{"formula": "β-Si3N4(0001) with 6.0 NH2 and 6.0 NH per nm²", "case": "band of the antisymmetric N-H stretch of hydrogen-bonded NH2 bonded to Si (one mode per cell) at the reacting site after the step N-H* + MoCl5 → N-MoCl4* + HCl, 1.5 nm² cell", "xc": "GGA-PBEsol", "remark": "not checked against measurements; the product may have lower forms", "IR intensity per cell with the field normal to the surface [km/mol]": 30}
{"formula": "bare Si(001) slab with the (2×1) reconstruction", "case": "band of the rock of AsH2 bonded to Si (one mode per cell) at the reacting site after the step AsH3(g) → AsH2* + H* (at neighbouring atoms of two dimers in one row (bare Si and bare Ge)), 2.4 nm² cell", "xc": "r²SCAN+rVV10", "remark": "not checked against measurements; this method's intensities are noisy on Si and Ge, and weak ones by twofold or more; the product may have lower forms", "IR intensity per cell with the field normal to the surface [km/mol]": 3.1}
{"formula": "α-cristobalite SiO2(101) with 4.9 single silanols per nm²", "case": "band of the C-C stretch of CH bonded to two C and Hf (mixed with the bend of CH bonded to two C and Hf; the highest in wavenumber of 3 such; 2 modes per cell) at the reacting site after the step O-H* + Hf(MeCp)2Me(OMe) → O-Hf(MeCp)2(OMe)* + CH4, 1.6 nm² cell", "xc": "GGA-PBEsol", "remark": "not checked against measurements; the product may have lower forms; rough, from few k-points", "in-plane IR intensity per cell (x + y) [km/mol]": 38}
{"formula": "hydroxylated m-HfO2(-111) with 2.3 terminal and 2.3 bridging OH groups per nm²", "case": "band of the skeletal bend at Mo bonded to five C and O (mixed with the skeletal bend at O bonded to C and Hf; the highest in wavenumber of 3 such; one mode per cell) at the reacting site after the step Mo(CO)6 → Mo(CO)5* + CO, 1.3 nm² cell", "xc": "GGA-PBEsol", "remark": "not checked against measurements; the product may have lower forms", "IR intensity per cell with the field normal to the surface [km/mol]": 36}